At the r2SCAN level, As-site Bi at the 90° Ga-core Shockley partial in AsGa (F$\bar{4}$3m) (Burgers vector 1/6⟨112⟩, line along ⟨110⟩, glide plane (111), core structure: glide set, with the double-period reconstruction, one defect per 16.0 Å of line) shows a Bi nearest-neighbour distance at the dislocation core (q = 0) of 2.68 Å, a q_Löwdin(Bi) at the dislocation core, defect charge q = 0 of 0.19 e, a lowest-energy site to core center distance (q = 0) of 4.1 Å and an excess Voronoi volume of its most stable site in the clean dislocation core, for charge state 0 of 8.1 %.

According to r2SCAN, interstitially incorporated Bi in amorphous Al$_{2}$O$_{3}$ (charge state q = +3, lowest-energy site per supercell, averaged over supercells) (remark: this method missed its lab check; a learned potential made the glass) has a d$_{NN}$ of Bi of 2.18 Å.

At the r2SCAN level, an excess Bi atom dissolved in fluorosilicate glass (SiOF) at 7% F (charge state q = 0, lowest-energy site per supercell, averaged over supercells) (remark: this method missed its lab check; the glass is a bond-switching model) shows a d$_{NN}$ of Bi of 3.21 Å.